Computed values

Ru(0001) fully covered with fcc-site H, N atom (bonded to 2 H and N) of intact adsorbed N2H4, adsorption density 0.99 nm⁻² | RPBE ΔSCF on r²SCAN+rVV10 geometries (remark: not checked against measurements) | EB(N 1s) + Φ(adsorbate-free surface) − EB(N 1s, N bonded to 2 H and N in N2H4 gas): -1.31 eV
clean C54-TiSi2(001) slab, N atom (in C2H6N; bonded to 2 C, and to Ti of the surface; one of 2 alike) of reacted Sn(NMe2)4 (split into C2H6NSn (on Si and Ti), 2 × C2H6N (on Ti) and C2H6N (on Si)), adsorption density 0.64 nm⁻² | r²SCAN ΔSCF on r²SCAN+rVV10 geometries (remark: not checked against measurements; the thin slab distorts; the surface is metastable, as it has a lower form; other products may be lower) | N 1s binding energy shift with respect to N bound to 2 C and one Sn in gas-phase TDMASn after adding the work function of the adsorbate-free surface: -1.76 eV | initial-state N 1s binding-energy shift vs. N bound to 2 C and Sn in Sn(NMe2)4(g), with the adsorbate-free surface's work function added: 0.65 eV | final-state (screening) part of the N 1s shift (relative to N bonded to 2 C and Sn in gaseous Sn(NMe2)4, after adding the adsorbate-free surface's work function): -2.41 eV
(2×2) phase of fcc-site O on Ir(111) at 1/4 ML coverage, N atom (in N2; bonded to N) of reacted N2O (split into N2 (on Ir) and O (on Ir)), adsorption density 0.98 nm⁻² | PBEsol ΔSCF on r²SCAN+rVV10 geometries (remark: not checked against measurements; other products may be lower) | core-level N 1s binding-energy shift (relative to N bonded to N and O in gaseous N2O, after adding the adsorbate-free surface's work function): -7.66 eV
bare Si(100), with buckled dimers (p(2×2)), N atom (bonded to H, N and C) of intact adsorbed benzotriazole, coverage 0.85 per nm² | r²SCAN ΔSCF on r²SCAN+rVV10 geometries (remark: not checked against measurements; less sure, as electrons probably drifted into a level that the hole pulls down) | core-level N 1s binding-energy shift (relative to N bonded to H, C and N in gaseous benzotriazole): -0.01 eV | final-state (screening) part of the N 1s shift (relative to N bonded to H, C and N in gaseous benzotriazole): -2.23 eV